Computed values

Cs2KAsO4 (space group P21/m) was studied in r2SCAN meta-GGA, where its Cs 5p PDOS per atom integrated over occupied states equals 5.9, its barycentre of the filled part of the Cs 5p band referenced to the valence band edge Ev equals -6.77 eV, its K 3p PDOS per atom integrated over occupied states equals 5.9, its barycentre of the filled part of the K 3p band referenced to the valence band edge Ev equals -11.66 eV, its As 4s PDOS per atom integrated over occupied states equals 0.5 and its barycentre of the filled part of the As 4s band referenced to the valence band edge Ev equals -7.14 eV.

Within r2SCAN+U, CeTa₃O₉ (space group C2/m, No. 12) is found to have an O 2p PDOS per atom integrated over occupied states of 4.9 and a barycentre of the filled part of the O 2p band referenced to the valence band edge Ev of -4.61 eV.